Computed values

Task: estimate the SevenNet-l3i5+D3(BJ) (machine-learned potential) result for rhombohedral Sb8S9 [No. 166].
Answer: volume per atom 23.9 Å³ per atom

Q: What does DFT-PBEsol give for orthorhombic Ti5Fe [No. 65]?
A: The volume per atom is 15.2 Å³ per atom.

Task: estimate the DFT-PBEsol result for orthorhombic MoPt [No. 51] (under biaxial strain of +3% in the (001) plane).
Answer: volume per atom 15.5 Å³ per atom

Task: estimate the vdW-DF3-opt2 result for monoclinic Cu2Te [No. 14].
Answer: volume per atom 17.6 Å³ per atom

Q: What does PET-MAD-S 1.6 (machine-learned potential) give for In3Ga5Sb5As3 [Pmm2] (+1.5% biaxial strain in the (100) plane)?
A: The volume per atom is 29.3 Å³ per atom.

Q: What does DFT-PBEsol give for tetragonal Y2Co4Si3P [No. 99] (AFM stacking of FM (001) layers)?
A: The volume per atom is 14.0 Å³ per atom.

Q: What does DFT-r2SCAN give for monoclinic Ga2Al3N5 [No. 12]?
A: The volume per atom is 8.7 Å³ per atom.

Q: What does WC give for Ga2AlP3 [Cm] (at 1 GPa)?
A: The volume per atom is 20.3 Å³ per atom.

Task: estimate the PET-OMat-S (machine-learned potential) result for trigonal Co7Al2 [No. 164].
Answer: volume per atom 11.4 Å³ per atom

Task: estimate the DFT (LDA) result for hexagonal ZnBrI [No. 186] (at 4 GPa).
Answer: volume per atom 24.1 Å³ per atom

Q: What does DFT-r2SCAN give for cubic UTi2 [No. 227]?
A: The volume per atom is 18.5 Å³ per atom.

Task: estimate the N12 result for tetragonal Zr2Nb4TaMoGe4 [No. 107].
Answer: volume per atom 17.2 Å³ per atom